compound & system & method & remark & result \\
\hline
non-crystalline In–Ga–Zn oxide with [In]:[Ga]:[Zn] = 4:1:1 & In atom (neighbours O at 2.07, 2.11, 2.22, 2.22, 2.26 and 2.30 Å; nearest metal Ga at 3.06 Å; 2.69 Å from the defect) at interstitial H (charge +1; as a hydroxyl; nearest metals In at 2.4 Å, In at 2.6 Å, In at 2.7 Å, Ga at 2.8 Å and Ga at 2.8 Å) & DFT (r2SCAN) & such values missed their lab check, which had only other elements; a learned potential made the glass; includes a lasting rearrangement of the glass & quadrupole coupling C_Q of ¹¹⁵In 141 MHz; field-gradient asymmetry η 0.80 \\
amorphous InZnO_x (In/Zn = 2/1) & In atom (bonded to 6 O; to 5 O without the defect; 3.68 Å from the defect) at interstitial H (charge -1; as H on metal; nearest metals In at 1.9 Å, In at 1.9 Å, In at 2.5 Å, In at 3.1 Å and In at 3.4 Å) & LAK on r2SCAN geometries & such values missed their lab check, which had only other elements; a learned potential made the glass; the structure isn't a minimum in HSE06; usually not the lowest form at this charge; includes a lasting rearrangement of the glass; the sign means little, as η is near 1 & quadrupole coupling C_Q of ¹¹⁵In -126 MHz \\
amorphous InZnO_x (In/Zn = 5/1) & In atom (bonded to 7 O; 3.64 Å from the defect) at an O vacancy holding one H (charge +1; as H on metal; the missing O was bonded to 3 In and 1 Zn; nearest metals In at 2.1 Å, In at 2.2 Å, In at 2.6 Å, Zn at 3.3 Å and In at 3.4 Å) & HSE06 on r2SCAN geometries & such values missed their lab check, which had only other elements; a learned potential made the glass & quadrupole coupling C_Q of ¹¹⁵In 197 MHz \\
non-crystalline In–Ga–Zn oxide with [In]:[Ga]:[Zn] = 3:1:1 & In atom (bonded to 4 O at 1.99 to 2.10 Å), defect-free, quenched sample 6 & DFT (r2SCAN) & such values missed their lab check, which had only other elements; a learned potential made the glass & quadrupole coupling C_Q of ¹¹⁵In -276 MHz; field-gradient asymmetry η 0.60 \\
amorphous InGaO_x (In/Ga = 1/2) & In atom (bonded to 6 O at 2.09 to 2.58 Å), defect-free, quenched sample 4 & DFT (r2SCAN) & such values missed their lab check, which had only other elements; a learned potential made the glass & quadrupole coupling C_Q of ¹¹⁵In 296 MHz; field-gradient asymmetry η 0.33 \\
amorphous InGaO_x (In/Ga = 2/1) & In atom (bonded to 4 O at 2.05 to 2.08 Å), defect-free, quenched sample 6 & DFT (r2SCAN) & such values missed their lab check, which had only other elements; a learned potential made the glass & quadrupole coupling C_Q of ¹¹⁵In 155 MHz; field-gradient asymmetry η 0.81 \\
non-crystalline In–Ga–Zn oxide with [In]:[Ga]:[Zn] = 3:2:1 & In atom (bonded to 5 O at 2.08 to 2.20 Å), defect-free, quenched sample 3 & DFT (r2SCAN) & such values missed their lab check, which had only other elements; a learned potential made the glass & quadrupole coupling C_Q of ¹¹⁵In 223 MHz; field-gradient asymmetry η 0.26 \\
amorphous InGaZnO4 (cooled at 3 K/ps) & In atom (bonded to 5 O; 3.36 Å from the defect) at interstitial H (charge +1; as a hydroxyl; nearest metals Ga at 2.4 Å, Zn at 2.5 Å, In at 2.6 Å, In at 3.1 Å and Zn at 3.1 Å) & DFT (r2SCAN) & such values missed their lab check, which had only other elements; a learned potential made the glass & quadrupole coupling C_Q of ¹¹⁵In 213 MHz; field-gradient asymmetry η 0.78 \\
non-crystalline In–Ga–Zn oxide with [In]:[Ga]:[Zn] = 5:1:3 & In atom (with a share of the trapped electrons; neighbours O at 2.17, 2.20, 2.34, 2.41 and 2.56 Å; nearest metal In at 3.03 Å; 1.94 Å from the defect) at an O vacancy (charge 0; the missing O was bonded to 2 In, 1 Ga and 1 Zn; nearest metals In at 1.7 Å, In at 1.9 Å, Zn at 2.6 Å, Ga at 3.2 Å and Ga at 3.3 Å) & HSE06 on r2SCAN geometries & such values missed their lab check, which had only other elements; a learned potential made the glass & quadrupole coupling C_Q of ¹¹⁵In -202 MHz; field-gradient asymmetry η 0.66 \\
amorphous In$_2$O$_3$ & In atom (bonded to 5 O; 3.41 Å from the defect) at interstitial H (charge +1; as a hydroxyl; nearest metals In at 2.6 Å, In at 2.6 Å, In at 2.6 Å, In at 2.7 Å and In at 2.8 Å) & DFT (r2SCAN) & such values missed their lab check, which had only other elements; a learned potential made the glass & quadrupole coupling C_Q of ¹¹⁵In 92 MHz; field-gradient asymmetry η 0.56 \\
amorphous InZnO_x (In/Zn = 1/2) & In atom (with a share of the trapped electrons; neighbours O at 2.07, 2.08 and 2.32 Å; nearest metal In at 2.79 Å; 3.04 Å from the defect) at interstitial H (charge -1; as a hydroxyl; nearest metals Zn at 2.3 Å, Zn at 2.4 Å, In at 2.8 Å, Zn at 3.0 Å and In at 3.0 Å) & HSE06 on r2SCAN geometries & such values missed their lab check, which had only other elements; a learned potential made the glass; it may ionize in a larger cell; metals trap two of the electrons, and in HSE06 such forms are almost never as stable as charge +1 & quadrupole coupling C_Q of ¹¹⁵In 388 MHz; field-gradient asymmetry η 0.37 \\
non-crystalline In–Ga–Zn oxide with [In]:[Ga]:[Zn] = 10:1:1 & In atom (bonded to 5 O; 3.89 Å from the defect) at interstitial H (charge -1; as a hydroxyl; nearest metals In at 2.4 Å, In at 2.5 Å, In at 2.7 Å, In at 2.9 Å and Ga at 3.2 Å) & LAK on r2SCAN geometries & such values missed their lab check, which had only other elements; a learned potential made the glass; it may ionize in a larger cell; metals trap two of the electrons, and in HSE06 such forms are almost never as stable as charge +1; includes a lasting rearrangement of the glass & quadrupole coupling C_Q of ¹¹⁵In 335 MHz \\
amorphous InGaO_x (In/Ga = 3/1) & In atom (bonded to 6 O; 3.50 Å from the defect) at an O vacancy (charge 0; the missing O was bonded to 4 In; nearest metals In at 1.8 Å, In at 2.0 Å, In at 2.4 Å, In at 2.6 Å and In at 3.3 Å) & DFT (r2SCAN) & such values missed their lab check, which had only other elements; a learned potential made the glass; it may ionize in a larger cell & quadrupole coupling C_Q of ¹¹⁵In -147 MHz; field-gradient asymmetry η 0.89 \\
non-crystalline In–Ga–Zn oxide with [In]:[Ga]:[Zn] = 2:3:1 & In atom (bonded to 5 O and 2 H; to 6 O without the defect; 2.10 Å from the defect) at an O vacancy holding two H (charge 0; as two H on metals; the missing O was bonded to 1 In and 2 Ga; nearest metals Ga at 1.8 Å, In at 2.2 Å, Ga at 2.4 Å, Ga at 3.4 Å and Ga at 3.8 Å) & HSE06 on r2SCAN geometries & such values missed their lab check, which had only other elements; a learned potential made the glass & quadrupole coupling C_Q of ¹¹⁵In 184 MHz \\
amorphous In-Ga-Zn oxide (In:Ga:Zn = 2:1:3) & In atom (bonded to 5 O; to 6 O without the defect; 3.37 Å from the defect) at interstitial H (charge -1; as H on metal; nearest metals Zn at 1.7 Å, Zn at 1.7 Å, Zn at 2.6 Å, Zn at 2.7 Å and Zn at 3.0 Å) & LAK on r2SCAN geometries & such values missed their lab check, which had only other elements; a learned potential made the glass; usually not the lowest form at this charge; includes a lasting rearrangement of the glass & quadrupole coupling C_Q of ¹¹⁵In 215 MHz \\
amorphous In-Ga-Zn oxide (In:Ga:Zn = 1:1:4) & In atom (bonded to 6 O; 3.82 Å from the defect) at an O vacancy holding two H (charge 0; as two H on metals; the missing O was bonded to 2 In and 2 Zn; nearest metals In at 2.0 Å, Zn at 2.1 Å, Zn at 2.2 Å, In at 2.9 Å and Ga at 3.1 Å) & HSE06 on r2SCAN geometries & such values missed their lab check, which had only other elements; a learned potential made the glass & quadrupole coupling C_Q of ¹¹⁵In -193 MHz \\
non-crystalline In–Ga–Zn oxide with [In]:[Ga]:[Zn] = 5:1:6 & In atom (bonded to 6 O; 2.87 Å from the defect) at interstitial H (charge +1; as a hydroxyl; nearest metals Zn at 2.4 Å, Zn at 2.4 Å, In at 2.6 Å, Ga at 2.7 Å and In at 2.9 Å) & LAK on r2SCAN geometries & such values missed their lab check, which had only other elements; a learned potential made the glass & quadrupole coupling C_Q of ¹¹⁵In -98 MHz \\
amorphous In-Ga oxide (In:Ga = 1:5) & In atom (bonded to 5 O at 2.04 to 2.60 Å), defect-free, quenched sample 3 & HSE06 on r2SCAN geometries & such values missed their lab check, which had only other elements; a learned potential made the glass; the sign means little, as η is near 1 & quadrupole coupling C_Q of ¹¹⁵In -217 MHz \\
amorphous InGaO_x (In/Ga = 1/1) & In atom (bonded to 5 O; 2.55 Å from the defect) at interstitial H (charge +1; as a hydroxyl; nearest metals Ga at 2.4 Å, Ga at 2.5 Å, In at 2.6 Å, In at 2.6 Å and In at 2.7 Å) & LAK on r2SCAN geometries & such values missed their lab check, which had only other elements; a learned potential made the glass & quadrupole coupling C_Q of ¹¹⁵In 312 MHz \\